Calculations on Se$_2$I (space group C2/m) with HSE06+D3(BJ) yield an enthalpy of formation of -0.09 eV/atom.
Calculations on Al$_2$Co$_2$Ti (space group I4/mmm) with EAM (force field) yield a bulk modulus B of 100 GPa.